- YTi2N3 (#139), on the lattice of YZr2N3: HSE06 (remark: without LO-TO splitting) ω_max(Γ) 537 cm^-1
- Be3Zn2S5 (#160): PBEsol (remark: without LO-TO splitting) ω_max(Γ) 631 cm^-1